First-principles data

[HSE06 hybrid DFT] 4H-SiC (space group P6₃mc, hexagonal), Ti(Si)–Sc(Si) center: pair binding energy (Fermi level at the valence band maximum, energy released on pairing) = 0.09 eV, pair binding energy (Fermi level in the middle of the gap, energy released on pairing) = 0.13 eV, pair binding energy (Fermi level at the conduction band minimum, energy released on pairing) = 0.00 eV, pair binding energy (neutral pair from neutral constituents, energy released on pairing) = 0.09 eV
[HSE06 hybrid DFT] h-BN (space group P6₃/mmc, hexagonal), Al(B)–Al(B) center (remark: Al_B–Al_B(-1) has rearranged away from the named sites; some electrons of Al_B(-2) may be the host's own): pair binding energy (Fermi level at the conduction band minimum, energy released on pairing) = 0.05 eV
[r2SCAN meta-GGA] CuMgSe₂O₈ (space group P2₁/c, monoclinic), (001)-oriented surface, O termination above O, Se, O and O, from the bulk band edges: E_vac − E_VBM = 9.61 eV
[r2SCAN meta-GGA] monoclinic HfO₂ (space group P2₁/c, monoclinic), Lu(Hf)–F(O) center: ε(0/1-) − Ev = 4.80 eV
[r2SCAN meta-GGA] GaPdLa (space group Pnma, orthorhombic), (001)-oriented surface, Ga termination above Pd: E_surf = 1.24 J/m²
[r2SCAN with HSE06 band edges] BeCd₄S₅ (space group I4̄, tetragonal), S(Cd) defect (remark: further charges may be stable): 0–0 transition energy for electron capture starting from charge state +1 = 1.89 eV, dFC (electron capture, initial charge state +1) = 0.57 eV, ⟨ħω⟩ (e⁻ capture, initial q = +1) = 25 meV, Huang–Rhys factor (lower bound) for electron capture in the +1 charge state = 22.5, classical barrier height Eb for radiationless electron capture at defect charge +1 = 0.76 eV, luminescence band maximum for radiative capture of an electron by the defect with charge +1 = 1.32 eV
[r2SCAN meta-GGA] β-Ga₂O₃, S(O)–C(O) center: ε(2+/0) − Ev = 1.00 eV
[r2SCAN meta-GGA] rhombohedral NiS: net spin moment = 0.00 Bohr magnetons per atom
[HSE06 hybrid DFT] ordered Mg₀.₅Cd₀.₅O (space group R3̄m, rhombohedral), Li(Cd) defect: ε(1+/1-) − Ev = 0.48 eV, Ec − ε(1+/1-) = 2.45 eV
[r2SCAN+rVV10] HfS₃ (space group P2₁/m, monoclinic), V(Hf)⁰ defect, Hf-rich: change in total magnetic moment = 0.0 μB
[r2SCAN+rVV10] Zn₂CdMg₂Te₅ (space group I4̄m2, tetragonal): heat of formation = -0.71 eV/atom
[r2SCAN+rVV10 with HSE06 band edges] ordered Cd₀.₅Zn₀.₅Te (space group P4̄m2, tetragonal), Te(Zn) defect, at the allowed chemical potentials that minimize its formation energy (remark: further charges may be stable): formation energy with the Fermi level at midgap = 1.48 eV